Computed values

Hf2TaC2N (space group P-3m1); PBEsol; unit cell dimension a: 3.199 angstrom; length of lattice vector c: 7.797 angstrom; crystallographic density D_x: 13.84 g/cm^3; avg. NN distance r_NN: 2.250 angstrom
fluorite-type barium fluoride, (111) biaxial strain, ε = -1%; PBEsol; unit cell dimension a: 6.142 angstrom; crystallographic density D_x: 5.026 g/cm^3; avg. NN distance r_NN: 2.653 angstrom; minimum first-shell coordination distance d_min of F: 2.653 angstrom; maximum first-shell F–neighbour separation r_max: 2.679 angstrom; strain along the (111) plane normal: 0.956 %; vs expt.: unstrained BaF2 (Fm-3m): a = 6.19 Å; unstrained BaF2 (fluorite, Fm-3m): density = 4.83 g/cm³
hexagonal palladium monotelluride, at a pressure of 3 GPa; PBEsol; unit cell dimension a: 4.126 angstrom; length of lattice vector c: 5.565 angstrom; crystallographic density D_x: 9.475 g/cm^3; avg. NN distance r_NN: 2.758 angstrom; minimum first-shell coordination distance d_min of Te: 2.758 angstrom; maximum first-shell Te–neighbour separation r_max: 2.758 angstrom; vs expt.: PdTe (NiAs type, P63/mmc) at ambient pressure: a = 4.152, c = 5.672 Å (298 K); PdTe (kotulskite, nickeline type, P63/mmc) at ambient pressure: density = 9.18 g/cm³
β-cristobalite silica (space group I-42d); PBEsol (remark: doubtful); unit cell dimension a: 4.967 angstrom; vs expt.: a = 5.07, c = 7.17 Å (β-cristobalite)
In4P3Sb (space group I-42m); PBEsol; unit cell dimension a: 6.041 angstrom; length of lattice vector c: 12.04 angstrom; crystallographic density D_x: 5.094 g/cm^3; avg. NN distance r_NN: 2.581 angstrom
fcc calcium (space group Fm-3m), at a pressure of 6 GPa; PBEsol; unit cell dimension a: 5.042 angstrom; crystallographic density D_x: 2.077 g/cm^3; avg. NN distance r_NN: 3.565 angstrom; minimum first-shell coordination distance d_min of Ca: 3.565 angstrom; maximum first-shell Ca–neighbour separation r_max: 3.565 angstrom; dilatation ΔV/V: -21.09 %; vs expt.: Ca (ccp, Fm-3m) at ambient pressure: a = 5.588 Å (298 K, average of several determinations); Ca (fc cubic, Fm-3m) at ambient pressure: density = 1.55 g/cm³ (293 K)
MgTe (space group Cmc21); PBEsol; unit cell dimension a: 4.564 angstrom; length of lattice vector c: 7.414 angstrom; crystallographic density D_x: 3.774 g/cm^3; avg. NN distance r_NN: 2.788 angstrom; average distance between Mg and its 4 nearest neighbours: 2.790 angstrom; vs expt.: MgTe (wurtzite, P63mc): density = 3.86 g/cm³ (calculated density)
ordered In0.5Ga0.5N (space group R3m), uniaxially strained by -0.5% along [0001]; PBEsol; unit cell dimension a: 3.351 angstrom; length of lattice vector c: 16.44 angstrom; crystallographic density D_x: 6.622 g/cm^3; avg. NN distance r_NN: 1.990 angstrom; minimum first-shell coordination distance d_min of N: 1.918 angstrom; maximum first-shell N–neighbour separation r_max: 2.157 angstrom